Calculated properties

Calculations on ZnTiGa2 (P4/mmm) (on the lattice of MgTiGa2) with DFT (r2SCAN) yield an electronic density of states near the Fermi level (within about 0.2 eV) of 0.298 states/eV per atom, a mean carrier speed at the Fermi energy of 6.712 10⁵ m/s, a shear modulus (VRH average) of 52.74 GPa, a modulus of elasticity (Hill average) of 128.7 GPa, an elastic tensor component C11 of 150.6 GPa and an elastic tensor component C12 of 29.83 GPa.

Calculations on Au8 Pd1 (I4/mmm, No. 139) with DFT (PBEsol) yield an electronic density of states near the Fermi level (within about 0.2 eV) of 0.290 states/eV per atom.

Calculations on Ga2 Pt1 Sn1 Sr1 (I4mm, No. 107) (at 10 GPa) with DFT (PBEsol) yield an electronic density of states near the Fermi level (within about 0.2 eV) of 0.354 states/eV per atom.

Calculations on Nb2 Re1 Te6 (C2/m, No. 12) with TM yield an electronic density of states near the Fermi level (within about 0.2 eV) of 0.388 states/eV per atom.

With optPBE-vdW, we obtain for Ca4Ir2Pt2AlGa (C2) an electronic density of states near the Fermi level (within about 0.2 eV) of 0.454 states/eV per atom.

With DFT (r2SCAN), we obtain for ScNi2 (Fd-3m) (-1% uniaxial strain along [001]) an electronic density of states near the Fermi level (within about 0.2 eV) of 0.681 states/eV per atom, a ΔE vs. the undeformed cell of 0.552 meV atom⁻¹ and a σ (uniaxial, tension positive) of -1.340 GPa.

Calculations on Hf2 Nb3 Te4 (Cm, No. 8) (+1.2% shear strain between [001] and [010]) with hybrid DFT (HSE06) yield an electronic density of states near the Fermi level (within about 0.2 eV) of 0.315 states/eV per atom.

With HSEsol, we obtain for Pt2FePd (Imm2) an electronic density of states near the Fermi level (within about 0.2 eV) of 0.405 states/eV per atom, a spin polarization near E_F of -36.37 % and a highest spin magnetic moment among all atomic sites of 3.687 Bohr magnetons.

Calculations on ordered GaTe0.5S0.5 (P4/mmm, No. 123) with DFT (PBEsol) yield an electronic density of states near the Fermi level (within about 0.2 eV) of 0.338 states/eV per atom and a mean carrier speed at the Fermi energy of 8.833 10⁵ m/s.

With DFT (r2SCAN), we obtain for Bi2 Mg1 Sn1 (P4/mmm, No. 123) an electronic density of states near the Fermi level (within about 0.2 eV) of 0.473 states/eV per atom and a mean carrier speed at the Fermi energy of 8.835 10⁵ m/s.

With LAK, we obtain for Co1 In3 Ni2 (P4/mmm, No. 123) an electronic density of states near the Fermi level (within about 0.2 eV) of 0.387 states/eV per atom, a spin polarization near E_F of -19.93 % and a highest spin magnetic moment among all atomic sites of 1.467 Bohr magnetons.

Calculations on VMnGaC (P63mc) with DFT (PBEsol) yield an electronic density of states near the Fermi level (within about 0.2 eV) of 0.684 states/eV per atom, a spin polarization near E_F of 17.80 %, a highest spin magnetic moment among all atomic sites of 1.629 Bohr magnetons, a MCA energy (positive for easy-axis anisotropy) of -0.031 meV atom⁻¹, a K_u of -0.437 MJ/m³ and a m_L (most magnetic element) of 0.006 Bohr magnetons.

With DFT (r2SCAN), we obtain for Hg6 Pd1 (R-3m, No. 166) (on the lattice of PdAu6) an electronic density of states near the Fermi level (within about 0.2 eV) of 0.346 states/eV per atom.

Calculations on Fe5 Si1 (P-62m, No. 189) with vdW-DF-C09 yield an electronic density of states near the Fermi level (within about 0.2 eV) of 1.125 states/eV per atom, a spin polarization near E_F of 13.20 % and a highest spin magnetic moment among all atomic sites of 0.929 Bohr magnetons.

Calculations on CsCl-type VRu (+1.2% uniaxial strain along [111]) with SCAN yield an electronic density of states near the Fermi level (within about 0.2 eV) of 1.502 states/eV per atom, a mean carrier speed at the Fermi energy of 3.259 10⁵ m/s, a ΔE vs. the undeformed cell of 0.674 meV atom⁻¹ and a σ (uniaxial, tension positive) of 2.275 GPa.

With hybrid DFT (HSE06), we obtain for C1 In1 Mo1 Ti1 (P63mc, No. 186) an electronic density of states near the Fermi level (within about 0.2 eV) of 0.300 states/eV per atom.

With vdW-DF3-opt1, we obtain for Au1 Ga1 Ni1 Ti1 (F-43m, No. 216) an electronic density of states near the Fermi level (within about 0.2 eV) of 0.610 states/eV per atom and a mean carrier speed at the Fermi energy of 3.970 10⁵ m/s.

With r2SCAN+rVV10, we obtain for MoOBr2 (C2/m) (at 6 GPa) an electronic density of states near the Fermi level (within about 0.2 eV) of 0.349 states/eV per atom.

With DFT (PBEsol), we obtain for Pd3Se4 (C2/m) (-1% uniaxial strain along [100]) an electronic density of states near the Fermi level (within about 0.2 eV) of 0.446 states/eV per atom, a ΔE vs. the undeformed cell of 0.428 meV atom⁻¹ and a σ (uniaxial, tension positive) of -0.671 GPa.

With DFT (r2SCAN), we obtain for C4 N1 Ti5 (Immm, No. 71) (+0.75% biaxial strain in the (010) plane) an electronic density of states near the Fermi level (within about 0.2 eV) of 0.182 states/eV per atom, a ΔE vs. the undeformed cell of 1.977 meV atom⁻¹ and a mean biaxial stress (tension positive) of 4.444 GPa.

Calculations on Mn2 S3 Se3 V2 (Pm, No. 6) (on the lattice of Co2V2Se3S3) with DFT (r2SCAN) yield an electronic density of states near the Fermi level (within about 0.2 eV) of 0.511 states/eV per atom, a spin polarization near E_F of 40.09 % and a highest spin magnetic moment among all atomic sites of 3.812 Bohr magnetons.

With AM05, we obtain for A15 Mo3Pt an electronic density of states near the Fermi level (within about 0.2 eV) of 1.017 states/eV per atom.

With WC, we obtain for Au1 Cu1 Sn1 (R-3m, No. 166) an electronic density of states near the Fermi level (within about 0.2 eV) of 0.343 states/eV per atom.

With DFT (PBEsol), we obtain for rhombohedral perovskite LaNiO3 an electronic density of states near the Fermi level (within about 0.2 eV) of 0.392 states/eV per atom.

Calculations on In1 S1 Sb1 Te2 (Cm, No. 8) with DFT (PBEsol) yield an electronic density of states near the Fermi level (within about 0.2 eV) of 0.474 states/eV per atom.

Calculations on Hf1 Na1 Te4 Ti1 (Cm, No. 8) (on the lattice of NaCrHfTe4) with DFT (r2SCAN) yield an electronic density of states near the Fermi level (within about 0.2 eV) of 0.295 states/eV per atom, a spin polarization near E_F of 89.25 % and a highest spin magnetic moment among all atomic sites of 0.896 Bohr magnetons.

Calculations on As1 Pb1 Rh2 (Pmc21, No. 26) (on the lattice of Rh2GeAs) with WC yield an electronic density of states near the Fermi level (within about 0.2 eV) of 0.241 states/eV per atom.

With SCAN, we obtain for Ir3 Te2 (R32, No. 155) (on the lattice of Pt3Te2) an electronic density of states near the Fermi level (within about 0.2 eV) of 0.664 states/eV per atom.

With DFT (r2SCAN), we obtain for Ag1 Nb4 (Fmmm, No. 69) an electronic density of states near the Fermi level (within about 0.2 eV) of 0.868 states/eV per atom.

With optB86b-vdW, we obtain for Mn2 Nb1 Ni4 Ta1 (P4/mmm, No. 123) (+1% uniaxial strain along [001]) an electronic density of states near the Fermi level (within about 0.2 eV) of 0.754 states/eV per atom, a spin polarization near E_F of -35.98 % and a highest spin magnetic moment among all atomic sites of 2.238 Bohr magnetons.

Calculations on BaCaCu2As2 (P-3m1) with r2SCAN+D3(BJ) yield an electronic density of states near the Fermi level (within about 0.2 eV) of 0.104 states/eV per atom.

Calculations on Nb1 V5 (P-3m1, No. 164) with WC yield an electronic density of states near the Fermi level (within about 0.2 eV) of 1.649 states/eV per atom.